crystal & symmetry & case & theory & remark & result \\
\hline
cubic LaPo & No. 225 & - & GGA-PBEsol & - & density of electronic states g(E) within roughly 0.4 eV on either side of the Fermi level 0.741 states/eV per atom; highest Gamma-point phonon wavenumber of the calculated cell 134.0 cm-1 \\
hexagonal intermetallic PdAg & No. 187 & - & optB88-vdW & - & ρ$_{0λ}$ within the basal plane 8.257 10⁻¹⁶ Ω m²; c-axis resistivity–mean free path product 13.29 10⁻¹⁶ Ω m² \\
CrGe & P213 & - & HSE & doubtful & lowest Γ-point phonon frequency excluding acoustic modes (imaginary reported as negative) -42.96 cm-1 \\
TaReS3Se & P3m1 & - & r2SCAN+D3(BJ) & - & E$_{f}$ -0.77 eV atom⁻¹ \\
monoclinic Pb$_{3}$Sn$_{3}$SeS$_{5}$ & No. 8 & - & HSE & - & computed VBM–CBM gap 0.76 eV \\
monoclinic Sr$_{2}$CAs$_{2}$ClBr & No. 8 & - & HSE & - & computed direct band gap 2.000 eV \\
Y2CuZnAs2O2 & P-4m2 & - & r2SCAN+rVV10 & - & atomic volume 16.6 Å³/atom \\
La4PAsSb2 & P2/m & -0.5% uniaxial strain along [001] & PET-OMat-S (machine-learned potential) & without LO-TO splitting & highest phonon wavenumber at q = 0 (without LO–TO splitting) 200 cm-1 \\
cubic barium strontium niobium oxide BaSrNb$_{2}$O$_{6}$ & No. 225 & - & HSE & - & lowest Γ-point phonon frequency excluding acoustic modes (imaginary reported as negative) 91.15 cm-1 \\
orthorhombic intermetallic Sr$_{2}$Au & No. 58 & - & MACE-MPA-0 (machine-learned potential) & - & atomic volume 42.0 Å³/atom \\
Au2ZnGeTe4 & I-4 & - & GGA-PBEsol & without LO-TO splitting & highest phonon wavenumber at q = 0 (without LO–TO splitting) 206 cm-1 \\
tetragonal yttrium aluminum vanadium oxide YAlV$_{2}$O$_{8}$ & No. 82 & - & r²SCAN & doubtful & electron effective mass 4.51 m_0 \\
triclinic Li$_{2}$ReBr$_{5}$Cl & No. 1 & - & r2SCAN+rVV10 & not the ground state & E$_{f}$ -1.27 eV atom⁻¹ \\
hexagonal zirconium tungsten sulfide ZrWS$_{4}$ & No. 187 & - & HSE06+D3(BJ) & - & computed VBM–CBM gap 0.00 eV \\
rhombohedral indium aluminum oxide InAlO$_{3}$ & No. 160 & - & r²SCAN & - & atomic volume 10.9 Å³/atom \\
monoclinic Sr$_{2}$Ge$_{4}$Sb$_{3}$As & No. 8 & - & GGA-PBEsol & - & E$_{f}$ -0.33 eV atom⁻¹ \\
trigonal TiSi$_{4}$C$_{5}$ & No. 156 & - & GGA-PBEsol & doubtful & directional harmonic mean hole mass ⟨1/m$_{h}$*⟩⁻¹ 0.587 m_0 \\
rhombohedral magnesium selenide MgSe$_{2}$ & No. 166 & +1.2% isotropic strain within the (0001) plane & PET-OMat-S (machine-learned potential) & - & lowest Γ-point phonon frequency excluding acoustic modes (imaginary reported as negative) 83.62 cm-1 \\
rhombohedral SiGe$_{3}$ & No. 160 & - & LDA & without LO-TO splitting & highest phonon wavenumber at q = 0 (without LO–TO splitting) 401 cm-1 \\
tetragonal intermetallic VPd$_{7}$ & No. 139 & uniaxial [110] strain of -1% & MEAM (force field) & - & E(ε) − E(0) 0.795 meV atom⁻¹; uniaxial tensile stress (negative in compression) -1.793 GPa \\
D022 NbAl$_{3}$ & No. 139 & -2.4% isotropic strain within the (110) plane & GGA-PBEsol & - & density of electronic states g(E) within roughly 0.2 eV on either side of the Fermi level 0.155 states/eV per atom; average Fermi velocity 2.891 10⁵ m/s; E(ε) − E(0) 20.52 meV atom⁻¹; average in-plane stress (tensile positive) -9.190 GPa \\
CsNaPH & P3m1 & - & r²SCAN & - & atomic volume 27.6 Å³/atom \\
trigonal silver lithium lanthanum phosphide AgLi$_{2}$LaP$_{2}$ & No. 164 & - & GGA-PBEsol & doubtful: the gap is so narrow that the bands may be inverted & directional harmonic mean hole mass ⟨1/m$_{h}$*⟩⁻¹ 0.414 m_0 \\
L10 IrMn & - & uniaxial [001] strain of +2.25% & HSE & - & density of electronic states g(E) within roughly 0.4 eV on either side of the Fermi level 0.745 states/eV per atom; spin polarisation in the vicinity of the Fermi level -7.61 %; highest Gamma-point phonon wavenumber of the calculated cell 244.0 cm-1; largest local spin magnetic moment μ$_{spin}$ 4.231 Bohr magnetons; E(ε) − E(0) 2.319 meV atom⁻¹; uniaxial tensile stress (negative in compression) 2.291 GPa \\
W7Ir & C2/m & - & GGA-PBEsol & without LO-TO splitting & highest phonon wavenumber at q = 0 (without LO–TO splitting) 214 cm-1 \\
rhombohedral copper nickel tin antimonide Cu$_{5}$NiSn$_{3}$Sb$_{3}$ & No. 146 & - & PET-OMat-S (machine-learned potential) & - & atomic volume 19.1 Å³/atom \\
orthorhombic gold arsenide AuAs & No. 74 & using the AuP cell parameters & r²SCAN & - & density of electronic states g(E) within roughly 0.2 eV on either side of the Fermi level 0.014 states/eV per atom \\
monoclinic Zn$_{3}$PBrI$_{2}$ & No. 6 & - & r²SCAN & - & average distance from the Zn site to its first coordination shell 2.508 Å \\
rhombohedral GeSi$_{7}$C$_{2}$ & No. 160 & -3% isotropic strain within the (0001) plane & PET-MAD-S 1.6 (machine-learned potential) & - & atomic volume 15.6 Å³/atom \\
orthorhombic GeSi$_{5}$ & No. 44 & - & TASK & - & computed direct band gap 1.568 eV \\
LaLuS3 & Pnma & - & GGA-PBEsol & without LO-TO splitting & highest phonon wavenumber at q = 0 (without LO–TO splitting) 347 cm-1 \\
tetragonal AgPN$_{2}$ & No. 122 & - & ωB97X & - & computed VBM–CBM gap 8.53 eV \\